DFT results

When Mg2MnGaN4 [Pmn21] is calculated with r2SCAN + SOC, the spin contribution to the magnetization is 0.25 T.

When MgHgSe2 [Pmn21] is calculated with r2SCAN+rVV10, the bulk modulus B is 51 GPa.